Simulation summary

Si DB (N_3 back-bonds) with added Br near the SiO2/Si3N4 interface, in the amorphous Si3N4, 6.8 Å away from interface 1; TASK (remark: one site in one model; one charge is only metastable; the glass itself may hold the carrier; a lower structure may be missing; the same calculation in HSE06 missed its lab check); trap energy ET − EV for the +1/0 transition, with respect to the a-Si3N4 valence band: -0.17 eV